DFT results

Within PBE, the neutral N vacancy (V_N) in HfZrCN [R3m] (28-site supercell) (remark: doubtful: the average over energy may be far from the value at the Fermi level itself, and can even change the other way) is found to have an average DOS within approximately ±0.4 eV of the Fermi level of 0.227 states/eV per atom.
Within PBEsol, a substitutional Cu impurity at the Co site (Cu_Co) in TaCo2Al [P4/mmm] (25% Cu-doped) is found to have an average DOS within approximately ±0.4 eV of the Fermi level of 0.730 states/eV per atom, a spin polarisation near the Fermi level of -0.67 %, a net spin magnetic moment per cell of 0.172 μ_B and a maximum local spin moment of 0.123 μ_B.